DFT results

At the the study of adsorption in HSE06 (starting from r2SCAN's structures) level, the (112̄0) face of Ba₃Mn₂RuO₉ (space group R3m) shows a HSE06 adsorption energy of OH of -0.64 eV.